Formula & Case & Method & Remark & Result \\
\hline
amorphous SiO2 with 1.4 free OH per nm² & etch step (*O)3SiF + H2O(g) → (*O)2SiF(OH) + *OH (H2O breaking the Si-O back bond), at the Si that starts bonded to F at 1.58, O at 1.62, O at 1.64 and O at 1.66 Å, whose 1.66 Å bond breaks, 1.45 nm² cell & transition-state theory on r2SCAN+rVV10 & this method missed its lab check on barriers; a higher saddle may lie on the way; one patch of a glass that a learned potential made; one site of one small amorphous model; the surface is metastable, as it has a lower form & log10 reaction rate (s⁻¹ per free site, from gas, 1 Torr, 250 °C) 2.3; log10 reaction rate (s⁻¹ per free site, from gas, 1 Torr, 600 °C) 2.2; log10 of the rate constant in s⁻¹ for reaction from the adsorbed state at 25 °C 1.2; log10 of the rate constant in s⁻¹ for reaction from the adsorbed state at 250 °C 5.7; log10 of the rate constant in s⁻¹ for reaction from the adsorbed state at 600 °C 8.1 \\
otherwise H-covered Si(001) with a (2×1) reconstruction & reaction PH3(g) → PH2* + H* (dissociative adsorption) at the two atoms of one dimer (bare Si and bare Si), 2.36 nm² cell & transition-state theory on HSE06-D3(BJ)//r2SCAN+rVV10 & r2SCAN+rVV10 missed its lab check on barriers & base-10 logarithm of the per-site rate (s⁻¹, per free site) of barrier crossing from the gas at 1 Torr and 1000 °C 4.6; log10 of the rate constant in s⁻¹ from the adsorbed state at 400 °C 8.2; log10 of the rate constant in s⁻¹ from the adsorbed state at 600 °C 9.2; log10 of the rate constant in s⁻¹ from the adsorbed state at 800 °C 9.9; log10 of the rate constant in s⁻¹ from the adsorbed state at 1000 °C 10.3 \\
(100)-oriented Si0.5Ge0.5 with a 2×1 surface whose dimer atoms each carry one H & etch step (*GeH)(*Si)2SiH + HF(g) → (*GeH)(*Si)SiHF + *SiH (HF breaking the Si-Si back bond), at the Si that starts bonded to H at 1.49, Si at 2.35, Si at 2.36 and Ge at 2.46 Å, whose 2.36 Å bond breaks, 1.22 nm² cell & transition-state theory on RPBE//r2SCAN+rVV10 & r2SCAN+rVV10 missed its lab check on barriers; one random arrangement of the alloy & log10 reaction rate (s⁻¹ per free site, from gas, 1 Torr, 25 °C) -23.4; log10 reaction rate (s⁻¹ per free site, from gas, 1 Torr, 250 °C) -11.9; log10 reaction rate (s⁻¹ per free site, from gas, 1 Torr, 600 °C) -5.7 \\